At the phonons alone in PBEsol, at 300 K level, Heusler ScNi2Ga shows an electron mean free path at room temperature of 5.1 nm.
At the phonons alone in PBEsol, at 300 K level, LaZnGe (space group P-6m2, no. 187) shows an electron mean free path at room temperature of 2.6 nm.
According to phonons alone in PBEsol, at 300 K, MgRh2Ga (space group Fm-3m) has an electron mean free path at room temperature of 33.3 nm.
According to phonons alone in r²SCAN, at 300 K, Y2Ni2Sn (space group Immm) has an electron mean free path at room temperature of 4.7 nm.
According to phonons alone in PBEsol, at 300 K, MgHg2 (space group I4/mmm) has an electron mean free path at room temperature of 11.0 nm.
At the phonons alone in PBEsol, at 300 K level, ThCo2B2C (space group I4/mmm, no. 139) shows an electron mean free path at room temperature of 11.3 nm.
According to phonons alone in r²SCAN, at 300 K, ZrRuSb (space group F-43m) has an electron mean free path at room temperature of 1.7 nm.
At the phonons alone in PBEsol, at 300 K level, LaTh2 (space group I4/mmm, no. 139) shows an electron mean free path at room temperature of 2.6 nm.